First-principles data

crystal; system; functional; remark; result
Ge dangling bond (backed by two Ge and one Si) with P in place of the Ge near the interface of SiO2 on relaxed Si0.25Ge0.75(001); d_int = 0.5 Å (in Si0.25Ge0.75, from interface #2); HSE; "one site in one model; not checked against measurements"; passivation reaction energy (negative if exothermic) exchanging atoms with black P and Ge (Fermi level at mid-gap of Si0.25Ge0.75) -0.91 eV
P_Ge at a Ge dangling-bond site backed by three Ge atoms near the Ge(001)/GeO2 interface; 0.8 Å deep in Ge, measured from interface 1; HISS; "one site in one model; not checked against measurements"; passivation reaction energy (negative if exothermic) exchanging atoms with black P and Ge (Fermi level at mid-gap of Ge) -0.83 eV